DFT results

formula & space group & theory & ρ [g/cm³] & formation energy ΔE$_{cp}$ relative to the most competing phases [meV per atom] & expt. \\
\hline
Ba1 Cr2 O4 & #59 & r²SCAN+U & 5.37 & -64 & Ba1 Cr2 O4 (orthorhombic): density 4.9 g/cm³ \\